Calculated properties

HSE06 predicts that Ge7Si3O20 (Cmmm) has a computed smallest direct gap of 4.60 eV. r²SCAN predicts that Fe2Co2BAs2 (I4/m, #87) has a largest atomic magnetic moment of 2.41 μ_B, a J_s of 0.00 T, a Fermi-level spin polarization magnitude of 0.00 % and an E(lowest non-FM order) − E(FM) of -25 meV per magnetic atom.